First-principles data

crystal  system  functional  remark  thermodynamic charge-state transition energy (+1/-1) measured from the valence band top of amorphous In₃GaZn₂O₈ [eV]  separation between the amorphous In₃GaZn₂O₈ conduction-band edge and the +1/-1 trap level, EC − Et [eV]  thermodynamic charge-state transition energy (+1/-1) measured from the valence band top of amorphous HfO₂ [eV]  separation between the amorphous HfO₂ conduction-band edge and the +1/-1 trap level, EC − Et [eV]
Ga on Hf's site near the interface of amorphous HfO2 on amorphous In3GaZn2O8  5.8 Å into the amorphous HfO2 from interface 1, at a site bonded to 6 O  HSE06  one site in one model; involves a charge at which the stack's own anions bond to each other; this method missed its lab check  0.89  1.37  1.36  4.19